First-principles data

| crystal | space group | system | theory | remark | result |
|---|---|---|---|---|---|
| HfTiGe$_{2}$Si$_{2}$ | F222, orthorhombic | +1.6% isotropic strain within the (010) plane | PBEsol | - | density of states within about 0.2 eV of the Fermi energy 0.355 states/eV per atom; strain energy per atom 9.537 meV per atom; mean in-plane normal stress in the tension-positive convention 5.878 GPa |
| Ag$_{2}$Pb | Fm-3m, cubic | in the unit cell of Mg$_{2}$Pb | r2SCAN+D3(BJ) | - | density of states within about 0.2 eV of the Fermi energy 0.423 states/eV per atom; Fermi-surface average of v$_{F}$ 9.806 10⁵ m/s |
| Ag$_{2}$NiSn | Pm, monoclinic | +3.6% isotropic strain within the (001) plane | r2SCAN | - | density of states within about 0.2 eV of the Fermi energy 0.372 states/eV per atom |
| ZrMoN$_{2}$ | R-3m, rhombohedral | -1.5% isotropic strain within the (10-10) plane | PBE | - | density of states within about 0.2 eV of the Fermi energy 0.567 states/eV per atom; Fermi-surface average of v$_{F}$ 4.327 10⁵ m/s; mean in-plane normal stress in the tension-positive convention -5.167 GPa |
| WNbCrN$_{3}$ | Imm2, orthorhombic | - | PBEsol | - | density of states within about 0.2 eV of the Fermi energy 0.420 states/eV per atom; spin polarisation near the Fermi level 28.27 %; maximum site-projected spin moment 2.558 Bohr magnetons |
| Fe$_{5}$Ni | Cmmm, orthorhombic | - | r2SCAN | - | density of states within about 0.2 eV of the Fermi energy 0.704 states/eV per atom; spin polarisation near the Fermi level -61.97 %; maximum site-projected spin moment 2.771 Bohr magnetons |
| MnP-type NiSi | - | [010]–[100] shear strain: +6.75% | WC | - | density of states within about 0.2 eV of the Fermi energy 0.259 states/eV per atom |
| Ti3Co3GeSi2 | P-62m | - | r2SCAN | - | density of states within about 0.2 eV of the Fermi energy 0.672 states/eV per atom |
| BaSi2 | I4/mmm | - | PBE+D3(BJ) | - | density of states within about 0.2 eV of the Fermi energy 0.379 states/eV per atom; Fermi-surface average of v$_{F}$ 8.704 10⁵ m/s |
| Ti$_{2}$TaVSi$_{4}$ | Pmm2, orthorhombic | ε$_{biax}$ = +1.5% in the (001) plane, all other strains zero | vdW-DF-cx | - | density of states within about 0.2 eV of the Fermi energy 0.524 states/eV per atom |
| Au$_{3}$Ag$_{3}$Sn$_{2}$ | Amm2, orthorhombic | ε$_{biax}$ = -3.6% in the (001) plane, all other strains zero | LDA | doubtful | density of states within about 0.2 eV of the Fermi energy 0.225 states/eV per atom; strain energy per atom 46.17 meV per atom |
| TiIrSi$_{2}$ | Pmc2$_{1}$, orthorhombic | - | PBEsol | doubtful: the average over energy may be far from the value at the Fermi level itself, and can even change the other way | density of states within about 0.2 eV of the Fermi energy 0.609 states/eV per atom |
| Mn$_{2}$NCl | P3m1, trigonal | in the unit cell of Co$_{2}$NCl | AM05 | - | density of states within about 0.2 eV of the Fermi energy 0.785 states/eV per atom; Fermi-surface average of v$_{F}$ 1.964 10⁵ m/s; spin polarisation near the Fermi level 58.76 %; maximum site-projected spin moment 2.900 Bohr magnetons |
| β-Bi$_{2}$Pd | - | -1.2% isotropic strain within the (001) plane | PBEsol | - | density of states within about 0.2 eV of the Fermi energy 0.400 states/eV per atom; Fermi-surface average of v$_{F}$ 9.096 10⁵ m/s |
| Ru$_{5}$Pt$_{3}$ | P-6m2, hexagonal | -1% isotropic strain within the (0001) plane | r2SCAN | - | density of states within about 0.2 eV of the Fermi energy 1.045 states/eV per atom; strain energy per atom 5.143 meV per atom; mean in-plane normal stress in the tension-positive convention -6.119 GPa |
| AgCuPdSn | Pm, monoclinic | +2.4% isotropic strain within the (100) plane | WC | - | density of states within about 0.2 eV of the Fermi energy 0.375 states/eV per atom |
| ZrPtSi$_{2}$ | Pmn2$_{1}$, orthorhombic | +1.5% isotropic strain within the (001) plane | LDA | - | density of states within about 0.2 eV of the Fermi energy 0.264 states/eV per atom; strain energy per atom 6.468 meV per atom; mean in-plane normal stress in the tension-positive convention 4.471 GPa |
| HfZrSe4 | R-3m | - | PBE | - | density of states within about 0.2 eV of the Fermi energy 0.288 states/eV per atom |
| CsCl-type ScRu | - | at p = 6 GPa | TPSS | - | density of states within about 0.2 eV of the Fermi energy 0.826 states/eV per atom; Fermi-surface average of v$_{F}$ 5.585 10⁵ m/s |
| Zn2Sb2Te5 | P-3m1 | - | PBE+D3(BJ) | doubtful | density of states within about 0.2 eV of the Fermi energy 0.133 states/eV per atom |
| CoV$_{2}$S$_{2}$Se$_{2}$ | Cm, monoclinic | ε$_{biax}$ = +1% in the (001) plane, all other strains zero | LDA | - | density of states within about 0.2 eV of the Fermi energy 0.695 states/eV per atom; strain energy per atom 2.620 meV per atom; mean in-plane normal stress in the tension-positive convention 2.897 GPa |
| hcp Ru | P6$_{3}$/mmc, hexagonal | - | AM05 | - | density of states within about 0.2 eV of the Fermi energy 0.788 states/eV per atom; Fermi-surface average of v$_{F}$ 6.600 10⁵ m/s |
| MoTaS4 | P-6m2 | - | r2SCAN+D3(BJ) | - | density of states within about 0.2 eV of the Fermi energy 0.388 states/eV per atom; polycrystalline shear modulus in the Voigt-Reuss-Hill approximation 34.79 GPa; polycrystalline Young's modulus (Hill) 87.10 GPa; single-crystal elastic constant C11 218.4 GPa; single-crystal elastic constant C12 66.69 GPa; single-crystal elastic constant C13 8.39 GPa |
| Fe4PtNi5 | P2/m | -4.5% biaxial strain in the (100) plane | PBEsol | - | density of states within about 0.2 eV of the Fermi energy 0.923 states/eV per atom; spin polarisation near the Fermi level -46.87 %; maximum site-projected spin moment 2.607 Bohr magnetons; strain energy per atom 72.25 meV per atom; mean in-plane normal stress in the tension-positive convention -22.68 GPa |